[r2SCAN+rVV10] KFeCl4 in P21/c, (001) surface, 14.6 Å film: calculated energy band gap = 2.1 eV
[HSE06] Zr3Mn3Ge2Si, (10-10) film, about 11 Å thick (on the ordered crystal's own axes): calculated energy band gap = 0.0 eV
[HSE06] tetragonal Sr2Pd4P3 (100) in I-4m2, 8.4 Å thick film: calculated energy band gap = 0.0 eV
[PBEsol] In4GaP3As2 in Imm2, (100) surface, 4.1 Å film: calculated energy band gap = 1.6 eV
[vdW-DF2] tetragonal Tl4InBr5 in I4/m: calculated energy band gap = 2.0 eV
[mBEEF] tetragonal CoNi4 (001) in I4/m, 6.9 Å thick film: calculated energy band gap = 0.0 eV
[mBEEF] hexagonal CsRbY2Se4 in P-6m2: calculated energy band gap = 2.7 eV
[HSE06] trigonal K3Cl2I (11-20) in P-3m1, 6.9 Å thick film: calculated energy band gap = 4.4 eV
[LDA] Ba4Mg3Ag in P4/mmm, (110) surface, 14.8 Å film: calculated energy band gap = 0.0 eV
[HSE06] cubic KTlCl2 (110) in Fm-3m, 8.0 Å thick film: calculated energy band gap = 4.3 eV
[r2SCAN+rVV10] tetragonal Ti4FeRh (110) in P4/mmm, 6.4 Å thick film: calculated energy band gap = 0.0 eV
[DSH] monoclinic ScNaNb2O7 in C2: calculated energy band gap = 7.0 eV
[HSE06] orthorhombic Ca2SnSe4 (010) in Pbam, 11.7 Å thick film: calculated energy band gap = 1.4 eV
[SOGGA] hexagonal SrZn2 (10-10) in P63/mmc, 5.0 Å thick film: calculated energy band gap = 0.0 eV
[N12-SX] SrLaAsS in R3m, (11-20) surface, 6.5 Å film: calculated energy band gap = 1.0 eV
[HSE06] rhombohedral Pb2BiI in R-3m: calculated energy band gap = 0.0 eV